- β-Si3N4(0001) termination carrying 6.0 NH2 + 6.0 NH per nm², N atom (in C2H11AlHfN3; bonded to 2 H and Hf; accepting an H bond from N) of the adsorbed product of the step Hf-N-H* + AlMe3 → Hf-N-AlMe2* + CH4 (earlier: HfCl4 binds at N-H and loses Cl as HCl, then NH3 replaces the grafted group's Cl with NH2, releasing HCl (three times)), surface coverage 0.67 nm⁻²: PBEsol ΔSCF on r2SCAN+rVV10 geometries (remark: its lab check passed, but had no case like this; the product may have lower forms) N 1s core ionization energy (relative to the vacuum level of the surface with no adsorbate, calibrated using one experimental peak) 400.80 eV, N 1s BE shift from the substrate signal 0.25 eV
- amorphous SiO2 with 4.1 OH groups/nm², N atom (in a molecule with no bond to the surface; bonded to 2 C and Si; accepting an H bond from O) of intact adsorbed SiH3(NiPr2), surface coverage 0.69 nm⁻²: r2SCAN ΔSCF on r2SCAN+rVV10 geometries (remark: its lab check passed, but had no case like this; one small patch, and a learned potential made the glass; the surface is metastable, as it has a lower form; at best metastable, as a reacted form is lower) N 1s core ionization energy (relative to the vacuum level of the surface with no adsorbate, calibrated using one experimental peak) 404.35 eV
- Ru(0001) with a quarter monolayer of atomic oxygen adsorbed at hcp hollows in a (2×2) arrangement, N atom (in C6H18N3Ti; bonded to 2 C and Ti, and to Ru of the surface) of the adsorbed product of the step Ti(NMe2)4 → Ti(NMe2)3* + NMe2*, surface coverage 0.99 nm⁻²: r2SCAN ΔSCF on r2SCAN+rVV10 geometries (remark: its lab check passed, but had no case like this; the product may have lower forms) N 1s core-level binding energy (CLBE, Fermi-level reference, aligned to one measured peak) 398.13 eV